Relaxed structures from a DFT study of the reaction O-H* + Si2Cl6 → O-Si(SiCl3)Cl2* + HCl (first ligand exchange; SiCl3 = trichlorosilyl) on hydroxylated rutile SnO2(110), with 4.7 terminal OH and 4.7 bridging OH per nm²

They can include metastable forms and reference structures, such as a clean host or a free molecule. Learned potentials proposed many of the starting structures, and made any amorphous part.

A slab (Cl5H23O108Si2Sn48), relaxed in r2SCAN+rVV10 with the first 90 atoms held:
186
Lattice="11.7086 0 0 4.0184 10.9974 0 0 0 32.5" pbc="T T F"
H 0.828 0.143 6.004
H 3.453 1.976 6.006
H 6.062 3.806 6
H 8.692 5.643 6.003
H 11.317 7.475 6.007
H 13.927 9.304 6.001
O 2.922 1.295 6.444
O 5.537 3.125 6.444
O 8.164 4.962 6.444
O 10.786 6.794 6.445
O 13.402 8.622 6.445
O 4.319 10.459 6.444
H 6.565 1.755 6.693
H 9.187 3.588 6.692
H 11.807 5.422 6.694
H 2.718 7.256 6.695
H 5.341 9.089 6.694
H 7.963 10.921 6.693
O 7.095 1.01 7.107
O 9.716 2.843 7.107
O 12.337 4.676 7.109
O 3.249 6.51 7.108
O 5.871 8.343 7.108
O 8.492 10.176 7.108
O 9.669 0.12 8.24
O 12.29 1.953 8.241
O 3.202 3.786 8.242
O 5.824 5.619 8.24
O 8.445 7.452 8.241
O 11.066 9.284 8.242
Sn 2.659 1.777 8.392
Sn 5.279 3.61 8.392
Sn 7.901 5.443 8.391
Sn 10.522 7.275 8.392
Sn 13.143 9.109 8.392
Sn 4.056 10.942 8.392
Sn 8.5 1.793 8.464
Sn 11.122 3.626 8.466
Sn 2.034 5.459 8.466
Sn 4.655 7.292 8.465
Sn 7.277 9.125 8.466
Sn 9.898 10.958 8.466
O 4.719 1.633 8.638
O 7.339 3.466 8.635
O 9.961 5.299 8.638
O 12.582 7.132 8.639
O 3.494 8.965 8.635
O 6.116 10.798 8.637
O 7.262 0.776 9.745
O 9.883 2.609 9.745
O 12.504 4.442 9.746
O 3.417 6.274 9.745
O 6.038 8.107 9.745
O 8.659 9.94 9.746
O 11.658 0.071 10.449
O 2.571 1.904 10.45
O 5.192 3.738 10.449
O 7.813 5.571 10.449
O 10.434 7.403 10.45
O 13.055 9.236 10.45
Sn 1.314 0.911 11.747
O 5.114 1.058 11.712
Sn 3.936 2.744 11.747
O 7.735 2.891 11.712
Sn 6.556 4.577 11.747
O 10.356 4.724 11.713
Sn 9.178 6.41 11.747
O 12.977 6.557 11.713
Sn 11.799 8.243 11.747
O 3.89 8.39 11.713
Sn 14.42 10.076 11.748
O 6.511 10.223 11.714
Sn 7.173 0.905 11.802
Sn 9.794 2.737 11.802
Sn 12.415 4.57 11.802
Sn 3.328 6.403 11.802
Sn 5.949 8.236 11.802
Sn 8.57 10.069 11.803
O 9.226 0.759 11.857
O 11.847 2.592 11.857
O 2.76 4.425 11.858
O 5.381 6.258 11.858
O 8.002 8.091 11.858
O 10.623 9.924 11.857
O 2.657 1.782 13.054
O 5.278 3.615 13.054
O 7.899 5.448 13.054
O 10.52 7.281 13.055
O 13.141 9.114 13.055
O 4.054 10.947 13.054
O 7.122 0.974 13.847
O 9.744 2.809 13.847
O 12.367 4.642 13.848
O 3.278 6.474 13.85
O 5.897 8.308 13.848
O 8.52 10.141 13.849
O 9.644 0.164 15.047
O 12.263 1.995 15.046
O 3.175 3.831 15.049
O 5.797 5.666 15.043
O 8.416 7.496 15.041
O 11.037 9.329 15.049
Sn 11.696 0.018 15.102
Sn 2.607 1.853 15.1
Sn 5.229 3.686 15.098
Sn 7.85 5.519 15.101
Sn 10.469 7.35 15.101
Sn 13.092 9.184 15.098
Sn 5.843 0.013 15.158
O 4.665 1.699 15.187
Sn 8.467 1.846 15.153
O 7.288 3.533 15.189
Sn 11.088 3.678 15.152
O 9.908 5.364 15.19
Sn 13.709 5.514 15.159
O 12.528 7.197 15.188
Sn 4.621 7.345 15.155
O 3.444 9.03 15.191
Sn 7.242 9.176 15.15
O 6.064 10.862 15.195
O 7.213 0.85 16.446
O 12.453 4.511 16.449
O 9.835 2.682 16.45
O 3.366 6.36 16.458
O 5.986 8.189 16.455
O 8.597 10.013 16.455
O 11.616 0.135 17.164
O 2.519 1.969 17.159
O 5.14 3.819 17.15
O 7.759 5.655 17.158
O 10.372 7.477 17.158
O 13.016 9.3 17.151
O 5.058 1.12 18.228
O 7.687 2.953 18.25
O 12.922 6.615 18.237
O 10.306 4.785 18.266
O 3.86 8.462 18.301
O 6.458 10.277 18.328
Sn 1.281 0.964 18.44
Sn 3.907 2.792 18.43
Sn 6.525 4.622 18.434
Sn 9.145 6.456 18.445
Sn 11.768 8.287 18.43
Sn 14.379 10.124 18.436
Sn 7.12 0.977 18.501
Sn 9.743 2.809 18.509
Sn 12.367 4.642 18.505
Sn 3.277 6.476 18.519
Sn 5.904 8.295 18.512
Sn 8.528 10.143 18.513
O 2.736 4.463 18.65
O 10.606 9.962 18.629
O 9.196 0.801 18.652
O 11.822 2.636 18.657
O 5.356 6.299 18.665
O 7.97 8.134 18.688
O 2.682 1.753 19.798
O 5.318 3.557 19.779
O 7.926 5.401 19.792
O 10.552 7.244 19.795
O 13.171 9.07 19.788
O 4.044 10.956 19.802
H 5.857 2.806 20.187
H 8.454 4.657 20.214
H 11.083 6.5 20.212
H 13.698 8.313 20.202
H 3.197 1.035 20.256
H 4.533 10.252 20.282
O 6.838 1.456 20.442
O 2.93 6.942 20.447
O 9.482 3.294 20.454
O 12.122 5.142 20.451
O 5.58 8.68 20.484
O 8.407 10.698 20.452
H 6.236 0.8 20.831
H 2.351 6.272 20.844
H 8.973 2.61 20.911
H 11.626 4.456 20.92
H 8.286 9.961 21.065
Si 5.945 8.455 22.017
Cl 7.91 7.859 22.234
Cl 4.659 5.087 22.546
Cl 5.754 10.279 22.955
Si 4.662 6.98 23.298
Cl 14.461 7.651 23.554
Cl 5.55 6.93 25.136

A slab (Cl5H23O108Si2Sn48), relaxed in r2SCAN+rVV10 with the first 90 atoms held:
186
Lattice="11.7086 0 0 4.0184 10.9974 0 0 0 32.5" pbc="T T F"
H 0.828 0.143 6.004
H 3.453 1.976 6.006
H 6.062 3.806 6
H 8.692 5.643 6.003
H 11.317 7.475 6.007
H 13.927 9.304 6.001
O 2.922 1.295 6.444
O 5.537 3.125 6.444
O 8.164 4.962 6.444
O 10.786 6.794 6.445
O 13.402 8.622 6.445
O 4.319 10.459 6.444
H 6.565 1.755 6.693
H 9.187 3.588 6.692
H 11.807 5.422 6.694
H 2.718 7.256 6.695
H 5.341 9.089 6.694
H 7.963 10.921 6.693
O 7.095 1.01 7.107
O 9.716 2.843 7.107
O 12.337 4.676 7.109
O 3.249 6.51 7.108
O 5.871 8.343 7.108
O 8.492 10.176 7.108
O 9.669 0.12 8.24
O 12.29 1.953 8.241
O 3.202 3.786 8.242
O 5.824 5.619 8.24
O 8.445 7.452 8.241
O 11.066 9.284 8.242
Sn 2.659 1.777 8.392
Sn 5.279 3.61 8.392
Sn 7.901 5.443 8.391
Sn 10.522 7.275 8.392
Sn 13.143 9.109 8.392
Sn 4.056 10.942 8.392
Sn 8.5 1.793 8.464
Sn 11.122 3.626 8.466
Sn 2.034 5.459 8.466
Sn 4.655 7.292 8.465
Sn 7.277 9.125 8.466
Sn 9.898 10.958 8.466
O 4.719 1.633 8.638
O 7.339 3.466 8.635
O 9.961 5.299 8.638
O 12.582 7.132 8.639
O 3.494 8.965 8.635
O 6.116 10.798 8.637
O 7.262 0.776 9.745
O 9.883 2.609 9.745
O 12.504 4.442 9.746
O 3.417 6.274 9.745
O 6.038 8.107 9.745
O 8.659 9.94 9.746
O 11.658 0.071 10.449
O 2.571 1.904 10.45
O 5.192 3.738 10.449
O 7.813 5.571 10.449
O 10.434 7.403 10.45
O 13.055 9.236 10.45
Sn 1.314 0.911 11.747
O 5.114 1.058 11.712
Sn 3.936 2.744 11.747
O 7.735 2.891 11.712
Sn 6.556 4.577 11.747
O 10.356 4.724 11.713
Sn 9.178 6.41 11.747
O 12.977 6.557 11.713
Sn 11.799 8.243 11.747
O 3.89 8.39 11.713
Sn 14.42 10.076 11.748
O 6.511 10.223 11.714
Sn 7.173 0.905 11.802
Sn 9.794 2.737 11.802
Sn 12.415 4.57 11.802
Sn 3.328 6.403 11.802
Sn 5.949 8.236 11.802
Sn 8.57 10.069 11.803
O 9.226 0.759 11.857
O 11.847 2.592 11.857
O 2.76 4.425 11.858
O 5.381 6.258 11.858
O 8.002 8.091 11.858
O 10.623 9.924 11.857
O 2.657 1.782 13.054
O 5.278 3.615 13.054
O 7.899 5.448 13.054
O 10.52 7.281 13.055
O 13.141 9.114 13.055
O 4.054 10.947 13.054
O 7.122 0.975 13.846
O 9.744 2.809 13.846
O 12.368 4.643 13.848
O 8.518 10.14 13.85
O 3.28 6.475 13.853
O 5.896 8.308 13.851
O 9.644 0.164 15.046
O 12.262 1.995 15.044
O 3.175 3.833 15.048
O 5.798 5.667 15.042
O 8.415 7.496 15.042
O 11.038 9.329 15.05
Sn 11.695 0.018 15.102
Sn 2.606 1.853 15.095
Sn 5.229 3.688 15.096
Sn 7.85 5.519 15.1
Sn 10.469 7.351 15.101
Sn 13.092 9.184 15.1
Sn 5.842 0.013 15.156
O 4.665 1.7 15.184
Sn 8.467 1.846 15.152
O 7.288 3.533 15.188
Sn 11.088 3.679 15.152
O 9.908 5.365 15.189
Sn 13.71 5.515 15.161
O 12.528 7.198 15.189
Sn 4.623 7.346 15.162
O 3.443 9.03 15.195
Sn 7.238 9.175 15.155
O 6.063 10.862 15.193
O 7.216 0.847 16.444
O 9.834 2.681 16.449
O 12.452 4.514 16.447
O 3.365 6.367 16.465
O 5.982 8.192 16.469
O 8.597 10.01 16.454
O 2.519 1.965 17.148
O 5.138 3.826 17.144
O 11.615 0.13 17.165
O 7.757 5.657 17.157
O 10.372 7.48 17.158
O 13.02 9.296 17.157
O 5.062 1.12 18.209
O 7.687 2.954 18.248
O 12.921 6.616 18.243
O 10.304 4.786 18.26
O 3.865 8.464 18.35
O 6.454 10.274 18.331
Sn 1.283 0.967 18.434
Sn 3.905 2.79 18.416
Sn 6.523 4.622 18.431
Sn 9.145 6.456 18.442
Sn 11.767 8.285 18.434
Sn 14.378 10.126 18.442
Sn 7.118 0.979 18.499
Sn 9.742 2.81 18.508
Sn 12.365 4.642 18.503
Sn 3.277 6.47 18.527
Sn 5.907 8.296 18.54
Sn 8.528 10.143 18.508
O 11.821 2.636 18.649
O 2.732 4.457 18.637
O 10.606 9.962 18.633
O 9.194 0.801 18.654
O 5.36 6.304 18.676
O 7.973 8.136 18.699
O 2.688 1.751 19.785
O 5.312 3.548 19.761
O 7.92 5.407 19.787
O 10.549 7.241 19.796
O 13.169 9.068 19.795
O 4.04 10.977 19.801
H 3.234 1.026 20.21
H 5.851 2.8 20.177
H 8.446 4.671 20.221
H 11.078 6.496 20.213
H 13.691 8.323 20.223
H 4.525 10.276 20.283
O 6.832 1.462 20.439
O 8.401 10.74 20.43
O 9.486 3.301 20.453
O 12.11 5.127 20.451
O 2.949 6.886 20.46
O 5.689 8.711 20.534
H 6.24 0.803 20.836
H 8.98 2.619 20.917
H 11.592 4.445 20.903
H 2.375 6.21 20.851
H 8.047 10.09 21.051
Si 5.546 8.552 22.112
Cl 5.415 4.912 22.498
Cl 3.646 9 22.736
Cl 8.327 6.478 22.879
Cl 6.739 9.985 23.028
Si 6.305 6.613 23.161
Cl 5.942 6.815 25.155

A slab (Cl5H23O108Si2Sn48), relaxed in r2SCAN+rVV10 with the first 90 atoms held:
186
Lattice="11.7086 0 0 4.0184 10.9974 0 0 0 32.5" pbc="T T F"
H 0.828 0.143 6.003
H 3.453 1.976 6.006
H 6.062 3.806 6
H 8.692 5.643 6.003
H 11.317 7.475 6.007
H 13.927 9.304 6.001
O 2.922 1.295 6.444
O 5.537 3.125 6.444
O 8.164 4.962 6.444
O 10.786 6.794 6.445
O 13.402 8.622 6.445
O 4.319 10.459 6.444
H 6.565 1.755 6.693
H 9.187 3.588 6.692
H 11.807 5.422 6.694
H 2.718 7.256 6.695
H 5.341 9.089 6.694
H 7.963 10.921 6.693
O 7.095 1.01 7.107
O 9.716 2.843 7.107
O 12.337 4.676 7.109
O 3.249 6.51 7.108
O 5.871 8.343 7.108
O 8.492 10.176 7.108
O 9.669 0.12 8.24
O 12.29 1.953 8.241
O 3.202 3.786 8.242
O 5.824 5.618 8.24
O 8.445 7.452 8.241
O 11.066 9.284 8.242
Sn 2.659 1.777 8.392
Sn 5.279 3.61 8.392
Sn 7.901 5.443 8.391
Sn 10.522 7.275 8.392
Sn 13.143 9.109 8.392
Sn 4.056 10.942 8.392
Sn 8.5 1.793 8.464
Sn 11.122 3.626 8.466
Sn 2.034 5.459 8.466
Sn 4.655 7.292 8.465
Sn 7.277 9.125 8.466
Sn 9.898 10.958 8.466
O 4.719 1.633 8.638
O 7.339 3.466 8.635
O 9.961 5.299 8.638
O 12.582 7.132 8.638
O 3.494 8.965 8.635
O 6.116 10.798 8.637
O 7.262 0.776 9.745
O 9.883 2.609 9.745
O 12.504 4.442 9.746
O 3.417 6.274 9.746
O 6.038 8.107 9.745
O 8.659 9.94 9.746
O 11.658 0.071 10.449
O 5.192 3.738 10.449
O 7.813 5.57 10.449
O 2.571 1.904 10.45
O 10.434 7.403 10.45
O 13.056 9.236 10.45
Sn 1.314 0.911 11.747
O 5.114 1.058 11.712
Sn 3.936 2.744 11.747
O 7.735 2.891 11.712
Sn 6.556 4.577 11.747
O 10.356 4.724 11.713
Sn 9.178 6.41 11.747
O 12.977 6.557 11.713
Sn 11.799 8.243 11.747
O 3.89 8.39 11.713
Sn 14.42 10.076 11.748
O 6.511 10.223 11.714
Sn 7.173 0.904 11.802
Sn 9.794 2.737 11.802
Sn 12.415 4.57 11.802
Sn 3.328 6.403 11.802
Sn 5.949 8.236 11.802
Sn 8.57 10.069 11.802
O 9.226 0.759 11.857
O 11.847 2.592 11.857
O 2.76 4.425 11.858
O 5.381 6.258 11.858
O 8.002 8.091 11.858
O 10.623 9.924 11.857
O 2.657 1.782 13.054
O 5.278 3.615 13.054
O 7.899 5.448 13.054
O 10.52 7.28 13.054
O 13.141 9.114 13.054
O 4.054 10.947 13.054
O 7.123 0.974 13.848
O 9.745 2.808 13.846
O 12.368 4.641 13.848
O 3.278 6.473 13.849
O 5.898 8.308 13.847
O 8.522 10.141 13.848
O 9.645 0.164 15.046
O 12.263 1.994 15.047
O 3.176 3.832 15.05
O 5.797 5.664 15.043
O 8.417 7.496 15.041
O 11.038 9.329 15.049
Sn 11.696 0.018 15.104
Sn 2.607 1.853 15.099
Sn 5.23 3.685 15.099
Sn 7.85 5.518 15.101
Sn 10.47 7.35 15.099
Sn 7.243 9.177 15.148
Sn 13.093 9.183 15.098
Sn 5.844 0.013 15.16
O 4.666 1.698 15.184
Sn 8.467 1.845 15.153
O 7.289 3.532 15.188
Sn 11.088 3.677 15.152
O 9.909 5.363 15.189
Sn 13.709 5.514 15.161
O 12.529 7.197 15.183
Sn 4.621 7.343 15.153
O 3.445 9.03 15.191
O 6.064 10.862 15.194
O 7.215 0.85 16.449
O 12.454 4.508 16.448
O 9.834 2.681 16.451
O 3.363 6.366 16.459
O 5.985 8.189 16.45
O 8.594 10.016 16.455
O 11.616 0.132 17.169
O 2.522 1.966 17.157
O 5.144 3.812 17.151
O 7.759 5.651 17.158
O 10.378 7.477 17.152
O 13.02 9.298 17.151
O 5.061 1.122 18.227
O 12.918 6.613 18.23
O 7.689 2.954 18.258
O 10.307 4.782 18.261
O 3.866 8.463 18.325
O 6.453 10.269 18.334
Sn 1.285 0.962 18.44
Sn 3.906 2.793 18.431
Sn 6.525 4.621 18.437
Sn 9.151 6.455 18.436
Sn 11.768 8.288 18.428
Sn 14.379 10.121 18.442
Sn 7.12 0.977 18.505
Sn 9.745 2.807 18.511
Sn 12.367 4.64 18.504
Sn 3.272 6.478 18.523
Sn 5.913 8.284 18.502
Sn 8.527 10.145 18.514
O 2.735 4.464 18.649
O 5.35 6.291 18.645
O 10.603 9.962 18.632
O 9.198 0.8 18.657
O 11.824 2.632 18.656
O 7.983 8.134 18.669
O 2.686 1.75 19.796
O 5.312 3.564 19.786
O 7.928 5.415 19.79
O 10.553 7.243 19.79
O 13.165 9.07 19.786
O 4.051 10.952 19.808
H 3.214 1.023 20.234
H 5.849 2.815 20.196
H 8.452 4.676 20.221
H 11.082 6.501 20.21
H 13.691 8.307 20.202
H 4.531 10.262 20.307
O 6.836 1.453 20.446
O 2.898 6.95 20.445
O 8.382 10.722 20.446
O 9.493 3.298 20.456
O 12.115 5.131 20.451
O 5.694 8.589 20.499
H 6.234 0.797 20.835
H 2.34 6.269 20.85
H 8.992 2.612 20.92
H 11.6 4.449 20.906
H 8.168 10.001 21.055
Si 5.993 7.959 21.935
Cl 5.475 6.011 22.216
Cl 8.015 8.069 22.372
Cl 1.666 0.257 23.043
Cl 14.62 9.458 22.976
Si 4.906 9.391 23.411
Cl 5.163 8.924 25.372

A slab (Cl5H23O108Si2Sn48), relaxed in r2SCAN+rVV10 with the first 90 atoms held:
186
Lattice="11.7086 0 0 4.0184 10.9974 0 0 0 32.5" pbc="T T F"
H 0.828 0.143 6.003
H 3.453 1.976 6.006
H 6.062 3.806 6
H 8.692 5.643 6.003
H 11.317 7.475 6.007
H 13.927 9.304 6.001
O 2.922 1.295 6.444
O 5.537 3.125 6.444
O 8.164 4.962 6.444
O 10.786 6.794 6.445
O 13.402 8.622 6.445
O 4.319 10.459 6.444
H 6.565 1.755 6.693
H 9.187 3.588 6.692
H 11.807 5.422 6.694
H 2.718 7.256 6.695
H 5.341 9.089 6.694
H 7.963 10.921 6.693
O 7.095 1.01 7.107
O 9.716 2.843 7.107
O 12.337 4.676 7.109
O 3.249 6.51 7.108
O 5.871 8.343 7.108
O 8.492 10.176 7.108
O 9.669 0.12 8.24
O 12.29 1.953 8.241
O 3.202 3.786 8.242
O 5.824 5.618 8.24
O 8.445 7.452 8.241
O 11.066 9.284 8.242
Sn 2.659 1.777 8.392
Sn 5.279 3.61 8.392
Sn 7.901 5.443 8.391
Sn 10.522 7.275 8.392
Sn 13.143 9.109 8.392
Sn 4.056 10.942 8.392
Sn 8.5 1.793 8.464
Sn 11.122 3.626 8.466
Sn 2.034 5.459 8.466
Sn 4.655 7.292 8.465
Sn 7.277 9.125 8.466
Sn 9.898 10.958 8.466
O 4.719 1.633 8.638
O 7.339 3.466 8.635
O 9.961 5.299 8.638
O 12.582 7.132 8.638
O 3.494 8.965 8.635
O 6.116 10.798 8.637
O 7.262 0.776 9.745
O 9.883 2.609 9.745
O 12.504 4.442 9.746
O 3.417 6.274 9.746
O 6.038 8.107 9.745
O 8.659 9.94 9.746
O 11.658 0.071 10.449
O 5.192 3.738 10.449
O 7.813 5.57 10.449
O 2.571 1.904 10.45
O 10.434 7.403 10.45
O 13.056 9.236 10.45
Sn 1.314 0.911 11.747
O 5.114 1.058 11.712
Sn 3.936 2.744 11.747
O 7.735 2.891 11.712
Sn 6.556 4.577 11.747
O 10.356 4.724 11.713
Sn 9.178 6.41 11.747
O 12.977 6.557 11.713
Sn 11.799 8.243 11.747
O 3.89 8.39 11.713
Sn 14.42 10.076 11.748
O 6.511 10.223 11.714
Sn 7.173 0.904 11.802
Sn 9.794 2.737 11.802
Sn 12.415 4.57 11.802
Sn 3.328 6.403 11.802
Sn 5.949 8.236 11.802
Sn 8.57 10.069 11.802
O 9.226 0.759 11.857
O 11.847 2.592 11.857
O 2.76 4.425 11.858
O 5.381 6.258 11.858
O 8.002 8.091 11.858
O 10.623 9.924 11.857
O 2.657 1.782 13.054
O 5.278 3.615 13.054
O 7.899 5.448 13.054
O 10.52 7.28 13.054
O 13.141 9.114 13.054
O 4.054 10.947 13.054
O 7.124 0.972 13.848
O 9.746 2.806 13.847
O 12.367 4.639 13.847
O 3.279 6.473 13.848
O 5.9 8.308 13.848
O 8.521 10.139 13.849
O 5.796 5.663 15.045
O 8.419 7.497 15.043
O 11.038 9.329 15.05
Sn 11.697 0.018 15.105
O 9.645 0.164 15.053
Sn 2.608 1.852 15.101
O 12.264 1.995 15.051
Sn 5.229 3.683 15.098
O 3.175 3.831 15.05
Sn 7.851 5.518 15.096
Sn 10.472 7.35 15.098
Sn 13.092 9.183 15.098
Sn 5.842 0.012 15.16
O 4.665 1.698 15.182
Sn 8.466 1.845 15.156
O 7.288 3.532 15.186
Sn 11.088 3.678 15.155
O 9.91 5.364 15.186
Sn 13.709 5.513 15.156
O 12.53 7.197 15.18
Sn 4.623 7.344 15.153
O 3.445 9.031 15.192
Sn 7.243 9.176 15.154
O 6.063 10.862 15.197
O 7.207 0.852 16.45
O 12.455 4.516 16.449
O 9.834 2.682 16.451
O 3.359 6.369 16.455
O 5.983 8.19 16.454
O 8.589 10.025 16.461
O 5.143 3.8 17.148
O 7.765 5.647 17.147
O 11.622 0.131 17.173
O 2.53 1.961 17.162
O 10.389 7.474 17.152
O 13.018 9.292 17.152
O 5.057 1.117 18.255
O 7.69 2.952 18.253
O 10.31 4.781 18.261
O 12.926 6.618 18.252
O 3.87 8.469 18.329
Sn 1.289 0.961 18.445
Sn 3.907 2.794 18.44
Sn 6.53 4.616 18.42
Sn 9.154 6.454 18.426
Sn 11.767 8.29 18.438
Sn 14.377 10.123 18.435
O 6.442 10.26 18.363
Sn 7.117 0.978 18.508
Sn 9.748 2.804 18.512
Sn 12.369 4.642 18.507
Sn 3.276 6.48 18.513
Sn 5.914 8.272 18.513
Sn 8.522 10.138 18.525
O 9.19 0.798 18.637
O 11.83 2.637 18.649
O 5.347 6.278 18.624
O 7.987 8.13 18.646
O 10.601 9.962 18.642
O 2.738 4.467 18.653
O 11.688 0.021 19.798
O 2.688 1.746 19.805
O 5.32 3.577 19.782
O 7.926 5.422 19.772
O 10.55 7.241 19.791
O 13.169 9.08 19.792
H 3.224 1.014 20.231
H 5.851 2.837 20.21
H 8.443 4.687 20.214
H 11.08 6.498 20.211
H 13.702 8.331 20.209
O 2.97 6.978 20.444
O 6.859 1.464 20.452
O 9.484 3.288 20.455
O 12.118 5.132 20.452
O 5.775 8.435 20.506
H 4.347 10.449 20.504
O 8.352 10.677 20.465
H 6.295 0.8 20.877
H 8.955 2.612 20.902
H 11.612 4.447 20.911
H 2.443 6.295 20.885
H 8.016 9.976 21.042
Si 5.505 8.093 22.024
Cl 3.658 4.756 22.509
Cl 3.939 9.271 22.683
Cl 6.93 4.848 22.775
Si 5.23 5.96 23.012
Cl 7.185 8.722 23.069
Cl 5.023 6.396 24.996
